DFT results

A surface O atom (bonded to 3 Al; accepting an H bond from O; 2.9 Å below the adsorbate-free surface's top heavy atom) beside intact adsorbed WF6 on amorphous Al₂O₃ surface with OH at an areal density of 7.2 nm⁻² (adsorption density 0.90 nm⁻²) was studied in r²SCAN+rVV10 (remark: one small patch, and a learned potential made the glass; the surface is metastable, as it has a lower form; a bond of the surface opens), where its shortest bond length O-Al equals 1.78 Å, its longest bond length O-Al equals 1.91 Å and its hydrogen-bond length from H to its acceptor (accepted from O) equals 1.64 Å.
An O atom (bonded to 3 Al of the surface; one of 2 alike) of reacted O2 (split into 2 × O (on Al)) on pristine aluminum (111) substrate (adsorption density 0.91 nm⁻²) was studied in r²SCAN+rVV10 (remark: other products may be lower), where its shortest bond length O-Al (to the surface) equals 1.82 Å, its longest bond length O-Al (to the surface) equals 1.84 Å and its height above the adsorbate-free surface's top heavy atom equals 0.8 Å.